Simulation summary

Within LDA+U, calcite-type cobaltous carbonate is found to have a calculated smallest direct gap of 2.200 eV.
Within HSE06@PBE, Zn4SeTe3 (space group Pm) is found to have a calculated smallest direct gap of 1.717 eV.